rev-vdW-DF2 predicts that the reaction SiCl2OC(CH3)(CHC(CH3)(O))* → SiClOC(CH3)(CHC(CH3)(O))* + Cl* on Si-terminated NiSi2(111) (remark: this method missed its lab check) has a forward activation barrier from the adsorbed reactant of 0.64 eV.
optB88-vdW//rev-vdW-DF2 gives AlH3(N(CH3)3)* → AlH2(N(CH3)3)* + H* on Al-terminated Al3Ti(110) (remark: the same calculation in rev-vdW-DF2 missed its lab check) a forward activation barrier from the adsorbed reactant of 0.11 eV and a transition-state energy referenced to the vapor-phase reactant of -1.27 eV.
RPBE//rev-vdW-DF2 gives WF6_ads → WF5_ads + F_ads on silicon-terminated tetragonal WSi2(112) (remark: the saddle is mainly another motion than the bond's breaking) a forward activation barrier from the adsorbed reactant of 0.29 eV and a transition-state energy referenced to the vapor-phase reactant of 0.02 eV.
r²SCAN+rVV10//rev-vdW-DF2 predicts that the H-transfer step from adsorbed CH3CH2CH2C to the Rh(211) surface, CH3CH2CH2C* → CH3CH2CHC* + H* (remark: the same calculation in rev-vdW-DF2 missed its lab check; the slab's lower magnetic state isn't used) has a forward activation barrier from the adsorbed reactant of 0.58 eV.